Computed values

Calculations on a Zn atom (bonded to 4 O; 3.85 Å from the defect) at an O vacancy holding two H (charge 0; as two H on metals; the missing O was bonded to 2 In, 1 Ga and 1 Zn; nearest metals In at 2.1 Å, Zn at 2.2 Å, Ga at 2.3 Å, In at 2.6 Å and Zn at 3.0 Å) in amorphous form of InGaZnO4 with HSE06 on r²SCAN geometries (remark: such values missed their lab check; a learned potential made the glass; the sign means little, as η is near 1) yield a ⁶⁷Zn NQCC (C_Q) of -23.2 MHz.